gaseous AlH3(C2H4), name: (ethylene)trihydridoaluminium
functional: binary-encounter-Bethe (BEB) theory on G0W0 levels//ωB97X-D3(BJ)
remark: not checked against measurements
total electron-impact ionization cross section at 100 eV: 9.37 Å²
total electron-impact ionization cross section at 200 eV: 7.06 Å²
total electron-impact ionization cross section at 500 eV: 3.98 Å²
total electron-impact ionization cross section at 1000 eV: 2.38 Å²

gaseous HfHF3, name: trifluorohydridohafnium
functional: binary-encounter-Bethe (BEB) theory on G0W0 levels//ωB97X-D3(BJ)
remark: not checked against measurements
total electron-impact ionization cross section at 100 eV: 7.66 Å²
total electron-impact ionization cross section at 200 eV: 6.84 Å²
total electron-impact ionization cross section at 500 eV: 4.44 Å²
total electron-impact ionization cross section at 1000 eV: 2.81 Å²

gaseous NbCl5(OMe2), name: pentachloro(dimethyl ether)niobium
functional: binary-encounter-Bethe (BEB) theory on G0W0 levels//ωB97X-D3(BJ)
remark: not checked against measurements
total electron-impact ionization cross section at 100 eV: 28.8 Å²
total electron-impact ionization cross section at 200 eV: 22.5 Å²
total electron-impact ionization cross section at 500 eV: 13.0 Å²
total electron-impact ionization cross section at 1000 eV: 7.85 Å²

gaseous GaCl2(OSiH3), name: dichloro(siloxo)gallium
functional: binary-encounter-Bethe (BEB) theory on G0W0 levels//ωB97X-D3(BJ)
remark: not checked against measurements
total electron-impact ionization cross section at 100 eV: 14.1 Å²
total electron-impact ionization cross section at 200 eV: 11.4 Å²
total electron-impact ionization cross section at 500 eV: 6.91 Å²
total electron-impact ionization cross section at 1000 eV: 4.29 Å²